{"compound": "freestanding (001)-oriented antipolar Pbca Hf0.5Zr0.5O2 thin film with a thickness of 8 cation layers", "system": "indices based on a 10.0 × 5.2 × 5.1 Å unit cell, layered Hf/Zr ordering, bare surfaces", "method": "r²SCAN+rVV10", "remark": "not checked against measurements", "surface stress σs parallel to the 5.24 Å side of the cell (+ tensile, − compressive) [N/m]": 0.89, "surface stress f⊥ (perpendicular to the 5.24 Å cell edge, positive for tension) [N/m]": 1.25, "magnitude of the shear component of the surface stress along the 5.24 Å axis [N/m]": 0.00}